Crystal  Symmetry  System  Functional  Remark  Result
Cd3MgBa2Ge4  #21  (001) in-plane biaxial strain of +1%, no out-of-plane cell relaxation  r²SCAN  -  mean distance to the nearest neighbour 2.881 Å; shortest distance from Mg to its first shell of neighbours 2.784 Å; longest distance from Mg to its first shell of neighbours 2.784 Å
L12 Ni3Mn  -  +2% strain along the [001] axis, no transverse cell relaxation  r²SCAN  -  mean distance to the nearest neighbour 2.509 Å; shortest distance from Ni to its first shell of neighbours 2.509 Å; longest distance from Ni to its first shell of neighbours 2.534 Å
I8BrCl3  #1  (100) in-plane biaxial strain of -2.25%, no out-of-plane cell relaxation  r²SCAN+D3(BJ)  -  mean distance to the nearest neighbour 2.658 Å; shortest distance from I to its first shell of neighbours 2.402 Å; longest distance from I to its first shell of neighbours 3.565 Å
Hf3S3SeTe2  #157  +2.25% [11-20]/[0001] shear strain  r²SCAN+D3(BJ)  -  mean distance to the nearest neighbour 2.629 Å; shortest distance from Te to its first shell of neighbours 2.878 Å; longest distance from Te to its first shell of neighbours 2.883 Å
Sr5BaSSe3Te2  #8  -2.4% strain along the [100] axis, no transverse cell relaxation  HSE  -  mean distance to the nearest neighbour 3.114 Å; shortest distance from Ba to its first shell of neighbours 3.176 Å; longest distance from Ba to its first shell of neighbours 3.332 Å
NbS  #62  fixed VS cell  GGA-PBEsol  -  mean distance to the nearest neighbour 2.348 Å; mean distance from the Nb site to its 6 nearest neighbours 2.382 Å
Ga2Fe2S5  #164  +2.4% strain along the [11-20] axis, no transverse cell relaxation  r²SCAN+rVV10  not the ground state  mean distance to the nearest neighbour 2.325 Å; shortest distance from Ga to its first shell of neighbours 2.203 Å; longest distance from Ga to its first shell of neighbours 2.348 Å
SnTi2Mg  #123  fixed MgSc2Sn cell  r²SCAN  -  mean distance to the nearest neighbour 3.132 Å; mean distance from the Ti site to its 12 nearest neighbours 3.158 Å
Na2AsPS4  #1  +2% strain along the [001] axis, no transverse cell relaxation  r²SCAN  -  mean distance to the nearest neighbour 2.315 Å; shortest distance from As to its first shell of neighbours 2.177 Å; longest distance from As to its first shell of neighbours 2.355 Å
Ga2AlBP4  P-42m  on the lattice of Ga2AlBAs4  HSE  -  mean distance to the nearest neighbour 2.259 Å; mean distance from the P site to its first shell of neighbours 2.147 Å
CuScS2  I-42d  +3.38% shear strain between [001] and [110]  r²SCAN  -  mean distance to the nearest neighbour 2.350 Å; shortest distance from Cu to its first shell of neighbours 2.317 Å; longest distance from Cu to its first shell of neighbours 2.329 Å
Ga3N2As  P3m1  +2% biaxial strain in the (10-10) plane, other dimensions held  r²SCAN  -  mean distance to the nearest neighbour 2.068 Å; shortest distance from As to its first shell of neighbours 2.321 Å; longest distance from As to its first shell of neighbours 2.537 Å
PbGe2  #44  fixed SnGe2 cell  r²SCAN  -  mean distance to the nearest neighbour 2.506 Å; mean distance from the Pb site to its 4 nearest neighbours 2.666 Å
Ru3NbSi4  #146  fixed NbCo3Si4 cell  r²SCAN  -  mean distance to the nearest neighbour 2.342 Å; mean distance from the Ru site to its 13 nearest neighbours 2.633 Å
AgCa3  #187  fixed Ca3Mg cell  r²SCAN  -  mean distance to the nearest neighbour 3.335 Å; mean distance from the Ag site to its 12 nearest neighbours 3.505 Å
CdGeO3  R-3  on the lattice of ZnGeO3  r²SCAN  -  mean distance to the nearest neighbour 1.877 Å; mean distance from the Cd site to its 3 nearest neighbours 2.091 Å